clean Ir(111), band of the twist of CH2 bonded to two C (mixed with the wag of CH2 bonded to C and Ir; the higher in wavenumber of 2 such; one mode per cell) at the reacting site after the step Ru(EtCp)2 → C14H17Ru* + H* (Ru(EtCp)2 dissociates at a C-H bond of an ethyl's CH3), A_cell = 1.0 nm²; DFT (PBEsol) (remark: such values missed their lab check in r2SCAN+rVV10; the product may have lower forms); harmonic frequency 1166 cm-1